r²SCAN+rVV10 predicts that the reaction NiBr* + F* → Ni vacancy + NiFBr(g) at a top Ni atom (originally bonded to 5 F) on NiF2(110) surface (simulation cell with a 1.20 nm² cross-section parallel to the surface) (remark: not checked against measurements; a state may be metastable) has a desorption energy (E_des) of the etch product of 4.93 eV.
HSE06-D3(BJ)//r²SCAN+rVV10 predicts that the reaction Sn(dmae)2* + 2 F* → Sn vacancy + SnF2(dmae)2(g) (dmae = 2-dimethylaminoethoxide) at a top Sn atom (originally bonded to 6 F) on SnF4(001) surface (simulation cell with a 1.65 nm² cross-section parallel to the surface) (remark: not checked against measurements) has a desorption energy (E_des) of the etch product of 4.07 eV.
r²SCAN+rVV10 predicts that the reaction Hf(CF3COO)4* → Hf vacancy + Hf(CF3COO)4(g) at a top Hf atom (originally bonded to 6 F) on HfF4(100) surface (simulation cell with a 1.52 nm² cross-section parallel to the surface) (remark: not checked against measurements; a state may be metastable) has a desorption energy (E_des) of the etch product of 4.63 eV.
RPBE//r²SCAN+rVV10 gives the reaction In(dmae)3* → In vacancy + In(dmae)3(g) (dmae = 2-dimethylaminoethoxide) at a top In atom (originally bonded to 3 O and 3 F) on F-terminated bixbyite In2O3(111) (3.4 F nm⁻²) (simulation cell with a 1.78 nm² cross-section parallel to the surface) (remark: not checked against measurements; a state may be metastable; crowded by its periodic images) a desorption energy (E_des) of the etch product of 1.60 eV.